Simulation summary

crystal	symmetry	method	result
WMn$_{4}$Ir	F$\bar{4}$3m	r²SCAN	largest spin moment within a sphere 2.29 μB; mean spin splitting in the top 1 eV of filled states 0.166 eV; mean spin splitting in the bottom 1 eV of empty states 0.17 eV; largest spin polarisation of a current 27 %; best other order less best altermagnet 11 meV per magnetic atom
ScFe$_{2}$Ge$_{2}$	Pbcm	r²SCAN	largest spin moment within a sphere 2.53 μB; best other order less best altermagnet -156 meV per magnetic atom
KCrW$_{2}$O$_{8}$	P$\bar{3}$m1	r²SCAN+U	largest spin moment within a sphere 2.38 μB
Cu(NH$_{3}$)$_{2}$CO$_{3}$	P2$_{1}$/c	r²SCAN+U+rVV10	largest spin moment within a sphere 0.65 μB; best other order less best altermagnet -0.9 meV per magnetic atom
Na3MnGa3O8	R-3m	r²SCAN+U	largest spin moment within a sphere 2.69 μB
NiAuSe$_{2}$	R$\bar{3}$m	r²SCAN	largest spin moment within a sphere 0.81 μB
VMo$_{2}$Te$_{6}$	C2/m	r²SCAN+rVV10	largest spin moment within a sphere 1.90 μB
Rb$_{3}$Cr(OH)$_{6}$	R$\bar{3}$c	r²SCAN+U	largest spin moment within a sphere 2.49 μB; mean spin splitting in the top 1 eV of filled states 0.000 eV; mean spin splitting in the bottom 1 eV of empty states 0.009 eV; best other order less best altermagnet 0.0 meV per magnetic atom